Q: What does r²SCAN+rVV10 give for a (0001)-cut slab of B4 (wurtzite, P63mc) ZnO with 6 cationic layers and vacuum on both sides (2×2 surface unit cell (36 Å²) with 2 each of NH2⁻ and H⁺ adsorbed on the positive and negative sides, respectively) (remark: not checked against measurements)?
A: The average cation–NH2 bond length for 2-fold coordinated NH2 on the positive polar surface is 2.08 angstrom, the avg. Bader partial charge of NH2 (bound to 2 cations, positive polar surface) is -0.56 e, the ⟨M–O⟩ bond length of 4-coordinated O at the positive polar (P⁺) termination is 1.99 angstrom and the mean net Bader charge of O coordinated to 4 metal atoms at the positive polar face is -1.26 e.

Q: What does r²SCAN+rVV10 give for a slab model of the monoclinic Hf0.5Zr0.5O2 (001) surface (P21/c, free-standing, 6 cation layers) (1 NH3 adsorbed on each side of the slab per 27 Å² cell, alternating Hf and Zr cation planes) (remark: not checked against measurements; sensitive to the arrangement of H)?
A: The mean d(cation–NH2) for NH2 bonded to 2 cations on the face with lower E_vac is 2.26 angstrom, the average net Bader charge of NH2 with 2 cation neighbors at the lower-vacuum-level surface is -0.58 e, the mean bond distance from O to its 2 nearest-neighbor cations at the surface where the vacuum level is lower is 2.01 angstrom, the average Bader charge of O bonded to 2 cations at the surface with the lower vacuum level is -1.26 e, the mean bond distance from O to its 3 nearest-neighbor cations at the surface where the vacuum level is lower is 2.12 angstrom and the average Bader charge of O bonded to 3 cations at the surface with the lower vacuum level is -1.32 e.

Q: What does r²SCAN+rVV10 give for a vacuum-separated ZrO2 (111) slab containing 5 cation planes and constructed from the non-centrosymmetric orthorhombic structure (space group Pca2_1) (polarization along c, 1 NH2⁻ adsorbed on the positive surface and 1 H⁺ on the negative surface per 46 Å² cell) (remark: not checked against measurements)?
A: The average cation–NH2 bond length for 2-fold coordinated NH2 on the positive polar surface is 2.33 angstrom, the avg. Bader partial charge of NH2 (bound to 2 cations, positive polar surface) is -0.61 e, the ⟨M–O⟩ bond length of 2-coordinated O at the positive polar (P⁺) termination is 2.02 angstrom, the mean net Bader charge of O coordinated to 2 metal atoms at the positive polar face is -1.28 e, the ⟨M–O⟩ bond length of 3-coordinated O at the positive polar (P⁺) termination is 2.19 angstrom and the mean net Bader charge of O coordinated to 3 metal atoms at the positive polar face is -1.33 e.

Q: What does r²SCAN+rVV10 give for a slab model of the monoclinic HfO2 (010) surface (P21/c, free-standing, 6 cation layers) (2 NH3 adsorbed on each surface per 26 Å² cell) (remark: not checked against measurements)?
A: The mean cation–NH2 bond distance for 2-fold coordinated NH2 at the surface is 2.23 angstrom, the mean net Bader charge of NH2 bridging 2 cations at the surface is -0.61 e, the average bond length d_avg between surface NH3 and its 1 coordinating cation is 2.41 angstrom, the mean QTAIM charge of surface NH3 with 1 nearest-neighbour cation is 0.06 e, the average bond length of 2-fold coordinated surface O is 2.02 angstrom and the mean Bader charge q_B of μ_2-O at the surface is -1.28 e.